Computed values

Q: What does DFT-HSE06 give for the (10-10) facet of Mg3Y2Cu (P6_3/mmc, #194) (15.2 Å slab) (remark: doubtful: it includes the strain energy of another functional's geometry)?
A: The specific surface energy is 0.9 J m⁻².

Q: What does DFT-r2SCAN give for Ta2Co (I4/mcm, #140)?
A: The DOS near EF (about ±0.4 eV) is 0.872 states/eV per atom.

Q: What does HISS give for a nanosheet of PbSnSe2 (R3m, #160) (4-layer-thick film) (remark: doubtful)?
A: The electron work function is 5.8 eV.

Task: estimate the DFT-r2SCAN result for Fe replacing Co (FeCo) in YCoGa5 (P4/mmm, #123) (1 out of 4).
Answer: substitution energy 0.7 eV